DFT results

compound & symmetry & theory & surface energy [J/m^2] \\
\hline
Nb$_{4}$RuTa$_{4}$(0 1 0) & C2/m & r2SCAN meta-GGA & 2.52 \\